DFT results

SmScP₂ [R3̄m] by MACE-MPA-0 (machine-learned potential) => VRH shear modulus G 62.93 GPa, aggregate Young's modulus Y (VRH) 152.8 GPa, C11 170.2 GPa, C12 43.85 GPa, C13 53.46 GPa, C33 160.6 GPa
YZrGe [I4/mmm] by PET-MAD-S 1.6 (machine-learned potential) => VRH shear modulus G 47.26 GPa, aggregate Young's modulus Y (VRH) 117.4 GPa, C11 116.9 GPa, C12 55.17 GPa, C13 48.44 GPa, C33 148.3 GPa
LiFeN [Pmn2₁] by SevenNet-0 (machine-learned potential) => VRH shear modulus G 30.21 GPa, aggregate Young's modulus Y (VRH) 83.08 GPa, Voigt-Reuss-Hill Poisson ratio ν_VRH 0.375, polycrystalline longitudinal sound velocity 5.738 km/s, polycrystalline transverse sound velocity 2.565 km/s, Debye temperature (elastic) 410.3 K
SiCoGe [Pnma] by MACE-MPA-0 (machine-learned potential) => VRH shear modulus G 43.96 GPa, aggregate Young's modulus Y (VRH) 118.3 GPa, Voigt-Reuss-Hill Poisson ratio ν_VRH 0.346, polycrystalline longitudinal sound velocity 5.504 km/s, polycrystalline transverse sound velocity 2.673 km/s, Debye temperature (elastic) 367.9 K
Rh₃GaC [Pm3̄m] by GGA-PBEsol => VRH shear modulus G 85.75 GPa, aggregate Young's modulus Y (VRH) 230.7 GPa, C11 412.2 GPa, C12 166.1 GPa, C44 67.11 GPa, Voigt-Reuss-Hill Poisson ratio ν_VRH 0.345
Li₂BeSiTe₄ [Ama2] by SevenNet-0 (machine-learned potential) => VRH shear modulus G 8.39 GPa, aggregate Young's modulus Y (VRH) 22.84 GPa, max. Γ phonon freq. (computed cell) 434.9 cm^-1, relative energy E_rel (reference: I4̄ ordering) 66.92 meV atom⁻¹, Voigt-Reuss-Hill Poisson ratio ν_VRH 0.362, polycrystalline longitudinal sound velocity 3.030 km/s
Mg4Au3In [R-3m] by PET-OMAD-S (machine-learned potential) => VRH shear modulus G 21.87 GPa, aggregate Young's modulus Y (VRH) 59.66 GPa, C11 119.2 GPa, C12 61.13 GPa, C13 41.17 GPa, C33 131.4 GPa
Lu₂Ni₃MnGe₄ [P4̄m2] by MACE-MPA-0 (machine-learned potential) => VRH shear modulus G 38.25 GPa, aggregate Young's modulus Y (VRH) 102.4 GPa, C11 138.0 GPa, C12 90.14 GPa, C13 87.08 GPa, C33 144.0 GPa